With DFT-LDA, we obtain for HfPtSSe3 in Pm (remark: doubtful: the gap is so narrow that the bands may be inverted) a hole mass (harmonic mean over directions) of 0.522 m_e. Calculations on AlTiSi in P3$_2$12 with PBEsol+DMFT yield a largest lasting moment of a d shell in the paramagnet of 0.196 μB, a largest instantaneous moment of a d shell of 1.664 μB and a mass enhancement of the quasiparticles of 1.151. Calculations on MnHgSeTe in P3m1 with GGA-PBEsol (remark: not the ground state) yield a volume of 29.3 Å³/atom. Calculations on A15 IrMo$_3$ (ε_[111] = +1%, uniaxial) with HSE yield a density of states within about 0.2 eV of the Fermi level of 0.820 states/eV per atom, an energy relative to the unstrained cell of 1.196 meV/atom and a uniaxial stress, positive in tension of 2.489 GPa.